DFT results

Calculations on a Ga atom (bonded to 4 O; 3.91 Å from the defect) at interstitial H (charge +1; as a hydroxyl; nearest metals Ga at 2.2 Å, Ga at 2.5 Å, In at 2.6 Å, Ga at 2.8 Å and Ga at 3.0 Å) in amorphous In-Ga oxide (In:Ga = 1:5) with HSE06 on r2SCAN geometries (remark: such values missed their lab check; a learned potential made the glass) yield a quadrupole coupling C_Q of ⁷¹Ga of -23.1 MHz.

With LAK on r2SCAN geometries, we obtain for a Ga atom (neighbours O at 1.83, 1.86 and 1.87 Å; H at 1.55 Å; nearest metal Ga at 3.04 Å; 1.55 Å from the defect) at an O vacancy with one H 2.9 Å away (charge -1; as H on metal; the missing O was bonded to 3 Ga; the metals nearest to the vacant site are Ga at 1.3 Å, Ga at 1.6 Å, Ga at 2.6 Å, Ga at 3.5 Å and Ga at 3.5 Å) in Ga₂O₃ in the amorphous state (remark: such values missed their lab check; a learned potential made the glass; metals trap two of the electrons) a quadrupole coupling C_Q of ⁷¹Ga of 15.1 MHz and a field-gradient asymmetry η of 0.85.

Calculations on a Ga atom (bonded to 4 O; 2.55 Å from the defect) at an O vacancy (charge +2; the missing O was bonded to 2 In and 1 Ga; nearest metals In at 1.6 Å, Ga at 2.6 Å, In at 2.6 Å, Ga at 3.1 Å and Ga at 3.6 Å) in amorphous In-Ga oxide (In:Ga = 1:2) with DFT-r2SCAN (remark: such values missed their lab check; a learned potential made the glass; includes a lasting rearrangement of the glass) yield a quadrupole coupling C_Q of ⁷¹Ga of 41.7 MHz and a field-gradient asymmetry η of 0.75.

With LAK on r2SCAN geometries, we obtain for a Ga atom (bonded to 5 O; 2.56 Å from the defect) at interstitial H (charge +1; as a hydroxyl; nearest metals Ga at 2.5 Å, Ga at 2.6 Å, Ga at 2.6 Å, Ga at 2.7 Å and Ga at 3.3 Å) in amorphous Ga-Zn oxide (Ga:Zn = 5:1) (remark: such values missed their lab check; a learned potential made the glass; includes a lasting rearrangement of the glass) a quadrupole coupling C_Q of ⁷¹Ga of -20.0 MHz.

With HSE06 on r2SCAN geometries, we obtain for a Ga atom (bonded to 4 O at 1.83 to 1.90 Å) in amorphous multicomponent oxide with In, Ga and Zn cations in a mole ratio of 1:4:1 (pristine, quenched model 8) (remark: such values missed their lab check; a learned potential made the glass) a quadrupole coupling C_Q of ⁷¹Ga of 12.3 MHz.

Calculations on a Ga atom (bonded to 4 O; 3.06 Å from the defect) at an O vacancy with one H 3.6 Å away (charge -1; as H on metal; the missing O was bonded to 2 Ga and 1 Zn; the metals nearest to the vacant site are Ga at 1.5 Å, Ga at 1.6 Å, Zn at 2.1 Å, Ga at 3.2 Å and Ga at 3.2 Å) in amorphous oxide of Ga and Zn in the atomic ratio 2:1 with HSE06 on r2SCAN geometries (remark: such values missed their lab check; a learned potential made the glass; metals trap two of the electrons; includes a lasting rearrangement of the glass) yield a quadrupole coupling C_Q of ⁷¹Ga of 14.4 MHz.

Calculations on a Ga atom (bonded to 4 O; 3.66 Å from the defect) at an O vacancy (charge +2; the missing O was bonded to 2 Ga and 1 Zn; nearest metals Ga at 2.0 Å, Ga at 2.4 Å, Zn at 2.7 Å, Ga at 3.5 Å and Ga at 3.7 Å) in amorphous oxide of Ga and Zn in the atomic ratio 1:1 with HSE06 on r2SCAN geometries (remark: such values missed their lab check; a learned potential made the glass) yield a quadrupole coupling C_Q of ⁷¹Ga of -21.3 MHz.